{"formula": "amorphous In-Ga oxide (In:Ga = 1:2)", "case": "O atom (bonded to 1 In and 2 Ga at 1.83 to 2.10 Å), defect-free, quenched sample 4", "xc": "r2SCAN with semicore states", "remark": "such values missed their lab check; a learned potential made the glass", "oxygen-17 quadrupolar coupling C_Q [MHz]": 5.92}
{"formula": "amorphous oxide with a metal composition of In:Ga:Zn = 2:1:3", "case": "O atom (neighbours Zn at 1.94 Å (which has 5 O), Zn at 2.01 Å (4 O), In at 2.21 Å (6 O), In at 2.21 Å (5 O); 3.73 Å from the defect) at an O vacancy (charge 0; the missing O was bonded to 1 Ga and 3 Zn; nearest metals Ga at 1.6 Å, Zn at 1.7 Å, Zn at 1.9 Å, Zn at 2.4 Å and Zn at 3.4 Å)", "xc": "HSE06 on r2SCAN geometries", "remark": "such values missed their lab check; a learned potential made the glass; the sign means little, as η is near 1", "oxygen-17 quadrupolar coupling C_Q [MHz]": 2.15, "quadrupolar asymmetry": 0.87}
{"formula": "amorphous In-Ga oxide (In:Ga = 3:1)", "case": "O atom (bonded to 2 In and 1 Ga; 3.65 Å from the defect) at an O vacancy (charge 0; the missing O was bonded to 4 In; nearest metals In at 1.7 Å, In at 2.2 Å, In at 2.4 Å, In at 2.8 Å and In at 3.3 Å)", "xc": "HSE06 on r2SCAN geometries", "remark": "such values missed their lab check; a learned potential made the glass; it may ionize in a larger cell", "oxygen-17 quadrupolar coupling C_Q [MHz]": 5.64}
{"formula": "amorphous Ga-Zn-O with Ga:Zn = 1:1", "case": "O atom (bonded to 3 Ga and 1 Zn; 3.53 Å from the defect) at an O vacancy (charge +2; the missing O was bonded to 1 Ga and 3 Zn; nearest metals Ga at 2.1 Å, Zn at 2.2 Å, Zn at 2.3 Å, Zn at 2.4 Å and Zn at 3.7 Å)", "xc": "r2SCAN", "remark": "such values missed their lab check; a learned potential made the glass; the sign means little, as η is near 1", "oxygen-17 quadrupolar coupling C_Q [MHz]": 2.41, "quadrupolar asymmetry": 0.95}
{"formula": "amorphous Ga-Zn oxide (Ga:Zn = 2:1)", "case": "O atom (bonded to 2 Ga and 2 Zn; 3.06 Å from the defect) at interstitial H (charge -1; as a hydroxyl; nearest metals Ga at 2.4 Å, Zn at 2.7 Å, Ga at 2.7 Å, Ga at 3.0 Å and Zn at 3.1 Å)", "xc": "HSE06 on r2SCAN geometries", "remark": "such values missed their lab check; a learned potential made the glass; metals trap two of the electrons", "oxygen-17 quadrupolar coupling C_Q [MHz]": 3.92}
{"formula": "amorphous In-Zn-O with In:Zn = 1:2", "case": "O atom (bonded to 3 In and 1 Zn; 3.92 Å from the defect) at an O vacancy (charge +2; the missing O was bonded to 4 Zn; nearest metals Zn at 2.0 Å, Zn at 2.1 Å, Zn at 2.3 Å, Zn at 2.5 Å and Zn at 3.5 Å)", "xc": "LAK on r2SCAN geometries", "remark": "such values missed their lab check; a learned potential made the glass; includes a lasting rearrangement of the glass", "oxygen-17 quadrupolar coupling C_Q [MHz]": 1.63}
{"formula": "amorphous oxide with a metal composition of In:Ga:Zn = 1:4:1", "case": "O atom (bonded to 3 Ga at 1.83 to 1.97 Å) (the higher in coupling of 2 such), pristine, quenched model 7", "xc": "LAK on r2SCAN geometries", "remark": "such values missed their lab check; a learned potential made the glass", "oxygen-17 quadrupolar coupling C_Q [MHz]": 5.13}
{"formula": "amorphous In-Ga-Zn oxide (In:Ga:Zn = 2:3:1)", "case": "O atom (bonded to 2 In and 2 Ga at 1.89 to 2.42 Å), defect-free, quenched sample 3", "xc": "LAK on r2SCAN geometries", "remark": "such values missed their lab check; a learned potential made the glass", "oxygen-17 quadrupolar coupling C_Q [MHz]": 1.96}